Simulation summary

a ThSi2-type Si₂Y(105) slab (space group I4₁/amd) was studied in r2SCAN meta-GGA, where its work function equals 3.8 eV. Experimentally, Si2Y (phase not stated) has a work function of 3 eV.
Within r2SCAN meta-GGA, a C₄Nb₃Zr(01-18) slab (space group R-3m) is found to have a work function of 3.5 eV.
an AsTaTe(010) slab (space group Immm) was studied in r2SCAN+rVV10, where its work function equals 4.9 eV.
Within r2SCAN meta-GGA, an Al₂GaTa(112) slab (space group I4/mmm) is found to have a work function of 4.4 eV.
a GeS₃Y₄(01-18) slab (space group R-3m) was studied in DFT (PBEsol), where its work function equals 3.1 eV.
Within r2SCAN meta-GGA, a Ge₄Lu₃Mn₄(121) slab (space group Immm) is found to have a work function of 4.0 eV.
Within r2SCAN meta-GGA, the (111) surface of Sn3Ge (space group P-4m2) is found to have a work function of 4.4 eV.
The (02-21) surface of Ti3NbAl2 (space group P-3m1) was studied in DFT (PBEsol), where its work function equals 3.7 eV.
a Mo₆SiZn(111) slab (space group Pm-3) was studied in r2SCAN meta-GGA, where its work function equals 4.0 eV.
The (21-30) surface of ThSi2 (space group P6/mmm) was studied in r2SCAN meta-GGA, where its work function equals 3.9 eV.
a NaPd₅Si₂(001) slab (space group Immm) was studied in r2SCAN meta-GGA, where its work function equals 3.5 eV.
an InRh₂Si(110) slab (space group Pnma) was studied in r2SCAN meta-GGA, where its work function equals 4.6 eV.
Within r2SCAN meta-GGA, a D022 Pt₃V(114) slab (space group I4/mmm) is found to have a work function of 5.0 eV.
Within r2SCAN meta-GGA, an AlCo₂Fe₂(01-18) slab (space group R-3m) is found to have a work function of 4.4 eV.
The (211) surface of L12 TaIr3 (space group Pm-3m) was studied in r2SCAN meta-GGA, where its work function equals 4.8 eV.
Within r2SCAN meta-GGA, a BNi₂(112) slab (space group I4/mcm) (non-spin-polarized) is found to have a work function of 4.9 eV.
The (110) surface of Fe4CoAl (space group P4/mmm) was studied in r2SCAN meta-GGA, where its work function equals 4.8 eV.
Within r2SCAN meta-GGA, a Fe₂GeRh₅(010) slab (space group Pbam) is found to have a work function of 4.6 eV.
Within r2SCAN meta-GGA, the (20-21) surface of Fe3C (space group P6322) is found to have a work function of 4.2 eV.
Within r2SCAN meta-GGA, the (01-11) surface of Fe5Ge (space group P-3m1) is found to have a work function of 4.0 eV.
Within r2SCAN meta-GGA, a CuGe₂Pr(110) slab (space group Cmcm) is found to have a work function of 3.0 eV.
Within r2SCAN meta-GGA, a Fe₃MnZr₂(11-26) slab (space group R-3m) is found to have a work function of 3.7 eV.
Within r2SCAN meta-GGA, a Sn₃Ti₅(10-12) slab (space group P6₃/mcm) is found to have a work function of 4.3 eV.
Within r2SCAN meta-GGA, an Ir₂Mn(001) slab (space group Cmcm) is found to have a work function of 5.2 eV.